r²SCAN run on MgTiRuRh (F-43m) finished: K_0 = 180 GPa
r²SCAN run on Y2Ir3Si (R-3m) finished: K_0 = 188 GPa
r²SCAN run on monoclinic calcium zirconium niobium nitride (Ca2ZrNbN4) (P2/m) finished: K_0 = 190 GPa
r²SCAN run on trigonal lanthanum scandium molybdenum oxide (LaScMoO6) (P312) finished: K_0 = 137 GPa
r²SCAN run on monoclinic Sc3CS2 (C2/m) finished: K_0 = 120 GPa
r²SCAN run on Mo2Ir5Pt (Amm2) finished: K_0 = 352 GPa
r²SCAN run on orthorhombic calcium palladium silicide (Ca2Pd2Si) (Immm) finished: K_0 = 76 GPa
r²SCAN run on hexagonal yttrium scandium germanide (Y3Sc2Ge3) (P6_3/mcm) finished: K_0 = 80 GPa
r²SCAN run on cubic NbMnCo4 intermetallic (F-43m) finished: K_0 = 187 GPa
r2SCAN+rVV10 run on C6H12O14P2Zn (P-1) finished: K_0 = 29 GPa
r²SCAN run on Zr2TiSnO8 (P2) finished: K_0 = 188 GPa
r²SCAN run on Be4B6O12Se (I-43m) finished: K_0 = 204 GPa
r²SCAN run on YCu4Au8 (I4/mmm) finished: K_0 = 136 GPa
r²SCAN run on orthorhombic tantalum vanadium phosphide (TaV2P) (Cmcm) finished: K_0 = 227 GPa
r²SCAN run on NaErS2 (R-3m) finished: K_0 = 52 GPa
r²SCAN run on orthorhombic nickel gallium germanide (Ni2GaGe3) (C222_1) finished: K_0 = 127 GPa